Computed values

[RPBE//rev-vdW-DF2] the reaction (CH3)3CNH2* → CH3C(CH2)(CH3)NH2* + H* on Ru(0001) precovered with 1.3 dmpd per nm², 1.59 nm² cell, dmpd: 2,4-dimethylpentadienyl (remark: any barrier to entering the layer is left out): Ea,app (from the gas-phase reactant) = 0.92 eV
[detailed balance with unit sticking on rev-vdW-DF2] CH3CHCHN(CH3)CH3 adsorbed on Ni/Si-terminated NiSi(010) (axes b < a < c) (remark: this method missed its lab check on binding energies): log₁₀ of the desorption rate coefficient in s⁻¹ at 200 °C = -0.5, log₁₀ of the desorption rate coefficient in s⁻¹ at 300 °C = 3.0, log₁₀ of the desorption rate coefficient in s⁻¹ at 400 °C = 5.5
[r2SCAN+rVV10] otherwise Cl-covered Ge(001)-2×1, reaction BCl3(g) → BCl2* + Cl* (dissociative adsorption) at the two atoms of one dimer (bare Ge and bare Ge), 2.56 nm² cell: new B-Ge bond length in the product = 2.07 Å, new Cl-Ge bond length in the product = 2.17 Å
[r2SCAN meta-GGA] amorphous oxide of In and Ga in the atomic ratio 1:1, O atom (bonded to 1 In and 2 Ga; 3.33 Å from the defect) at an O vacancy (charge 0; the missing O was bonded to 2 In and 1 Ga; nearest metals Ga at 1.6 Å, In at 2.0 Å, In at 2.3 Å, In at 3.6 Å and In at 3.7 Å) (remark: such values missed their lab check; a learned potential made the glass): oxygen-17 quadrupolar coupling C_Q = 6.01 MHz, ηQ = 0.29
[r2SCAN meta-GGA] AlN (F-43m), (111)[1-10] shear loading, all other σij = 0: ε⊥ (normal to the slip plane) at shear strain γ = 35% = -2.4 %
[optB86b-vdW on r2SCAN geometries] HfB2 (P6/mmm), chromium diffusing interstitially (remark: not checked against measurements): barrier to migration parallel to the (001) plane = 1.43 eV, migration barrier in all three dimensions = 1.61 eV, relative energy of the true interstitial configuration, referenced to the most stable configuration with the atom on a host site = 0.73 eV, migration barrier for purely interstitial diffusion, without occupying a host lattice site = 0.70 eV
[PBEsol on HSE06 geometries] amorphous HfO2 film on amorphous Al2O3, O vacancy (charge 0; 4.2 Å into the amorphous Al2O3 from the interface; nearest its centre are Al at 1.5 Å, Al at 1.7 Å and Al at 1.9 Å) in a stack (remark: atoms' shifts narrowly missed their lab check; one small model of the interface): defect-induced initial-state Al 2p binding-energy shift averaged over 2 atoms 3.1 Å from the defect center = -0.01 eV, O 1s ΔBE due to the defect (initial state, single atom, r = 3.3 Å from the defect centre) = -0.04 eV, O 1s ΔBE due to the defect (initial state, single atom, r = 3.4 Å from the defect centre) = 0.05 eV, O 1s ΔBE due to the defect (initial state, single atom, r = 3.5 Å from the defect centre) = 0.07 eV
[HSE06 hybrid DFT] rhombohedral YOF, rhenium at the yttrium position (Re_Y) (remark: spin-orbit coupling matters here, and is left out; less sure for a partly filled d or f shell; the carriers may be the host's own; a charge may not be stable; the host's gap may be too narrow): ε(+4/+3) − Ev = 1.03 eV, Ec − ε(+4/+3) = 5.61 eV